Calculated properties

compound & space group & method & energy of formation [eV per atom] \\
\hline
tantalum niobium vanadium carbide (TaNb$_2$VC$_2$) & Cm & DFT (PBE) & -0.5 \\